Within DFT-PBE, β-Si3N4 (P63/m) (at 1.5 GPa) is found to have an enthalpy with the P31c phase taken as zero of -0.620 meV atom⁻¹.